DFT results

Task: estimate the transition-state theory on rev-vdW-DF2//r2SCAN+rVV10 result for the reaction [C2H2N3]* + Ru(EtCp)2 → EtCp* + [C2H2N3]Ru(EtCp) (Ru(EtCp)2 = bis(ethylcyclopentadienyl)ruthenium) at a full inhibitor layer of 1,2,4-triazole (bound by triazole + OH* → C2H2N3* + H2O; 3.4 per nm²) on amorphous SiO2 with 4.1 OH per nm² (1.45 nm² cell, gas at 10 Pa) (remark: not checked against measurements; one patch of a glass that a learned potential made; the by-product is still bonded; the slab has a lower form; with estimated vibrations).
Answer: Arrhenius-form activation energy for release of the gaseous product from the surface at 250 °C 0.95 eV and log10 of the rate coefficient for desorption of the gaseous product in s⁻¹ at 250 °C 10.0